First-principles data

According to DFT (PBEsol), a (11$\bar{2}$0) slab of AsGa$_{4}$NP$_{2}$ (space group P3m1, No. 156) (t$_{film}$ = 7.4 Å) has a calculated E$_{g}$ (direct) of 1.105 eV.
At the DFT (PBEsol) level, a (001) film of AgCl (about 8 Å thick, with Na for the outermost Ag) shows a calculated E$_{g}$ (direct) of 3.474 eV.
According to HSE06+D3(BJ), an ultrathin sheet of BrPoSb (space group P3m1, No. 156) (1-layer-thick film) has a calculated E$_{g}$ (direct) of 2.073 eV.
At the DFT (r2SCAN) level, a (101) slab of N$_{2}$OZr$_{2}$ (space group I4/mmm, No. 139) (t$_{film}$ = 11.3 Å) shows a calculated E$_{g}$ (direct) of 2.760 eV.
According to DFT (r2SCAN), the (11-20) surface of Cd4HgSe5 (space group R3m) (4.3 Å film) has a calculated E$_{g}$ (direct) of 2.037 eV.
According to HSE12, the (110) surface of AuSbTe (space group C2/c) (8.4 Å film) has a calculated E$_{g}$ (direct) of 1.185 eV.
According to DFT (PBEsol), a (11$\bar{2}$0) slab of 2H delafossite CuO$_{2}$Y (t$_{film}$ = 5.3 Å) has a calculated E$_{g}$ (direct) of 1.654 eV.
According to mTASK, a (001) slab of rocksalt BrK (space group Fm$\bar{3}$m, No. 225) (t$_{film}$ = 13.1 Å) (remark: doubtful: the result may have an error that comes from the set-up or the analysis) has a calculated E$_{g}$ (direct) of 6.516 eV. Experiment gives bulk BrK (rock salt, Fm-3m) a band gap of 7.4 eV (mostly low-temperature values).